DFT results

Rb$_3$NbSe$_3$Te (R3m) was studied in r2SCAN, where its energy of formation equals -1.25 eV/atom.

Within OFR2, ZrNiCu$_4$ (F$\bar{4}$3m) is found to have an energy of formation of -0.17 eV/atom.

Within HSE06, kesterite-type Cu$_2$ZnSiTe$_4$ is found to have an energy of formation of -0.32 eV/atom.

Within PET-OMat-S (machine-learned potential), TaVMoRh (F$\bar{4}$3m) is found to have an energy of formation of -0.23 eV/atom.

Within PET-OMat-S (machine-learned potential), RbNaLiP (R3m) is found to have an energy of formation of -0.37 eV/atom.

Within MS2, K$_2$In$_2$As$_2$O (C2/m) (remark: doubtful: it includes the strain energy of another functional's geometry) is found to have an energy of formation of -0.79 eV/atom.

RbKAu$_2$SeS (Amm2) was studied in PBEsol, where its energy of formation equals -0.70 eV/atom.

Within r²SCAN+D3(BJ), ordered LaGa$_{0.5}$Al$_{0.5}$ (R3m) is found to have an energy of formation of -0.42 eV/atom.

Within mBEEF, Rb$_2$PdCd$_2$Cl$_8$ (C2/m) is found to have an energy of formation of -1.47 eV/atom.

LiRuO$_3$ (P2$_1$/m) was studied in LDA (remark: doubtful: it includes the strain energy of another functional's geometry), where its energy of formation equals -1.53 eV/atom.

Within r2SCAN, ScNi$_5$ (F$\bar{4}$3m) is found to have an energy of formation of -0.22 eV/atom.

MgHf$_2$Pt$_2$ (Immm) was studied in AM05, where its energy of formation equals -0.76 eV/atom.